Calculated properties

We ran HSE06 hybrid DFT on Mn in an interstitial position (Mn<sub>i</sub>) in As<sub>2</sub>Se<sub>3</sub> (C2/m) and found that its shortest Mn–Se bond length, q = +2 is 2.66 Å and its shortest Mn–Se bond length, q = -1 is 2.47 Å.
We ran HSE06 hybrid DFT on Mn in an interstitial position (Mn<sub>i</sub>) in wurtzite CdSe (P6<sub>3</sub>mc) (remark: this charge state isn't settled) and found that its shortest Mn–Se bond length, q = +2 is 2.60 Å.